1. subsurface interstitial C under the Al/Ru-terminated RuAl(110) surface, 1.3 C atoms/nm², most stable site 2.15 to 4.3 Å deep: rev-vdW-DF2 ν_min(C) (lowest of 3 modes, fixed host) 545 cm-1, middle of three vibrational eigenfrequencies with only the C atom free to move 554 cm-1, frequency ν of the stiffest of the three localized C modes with the host held fixed 803 cm-1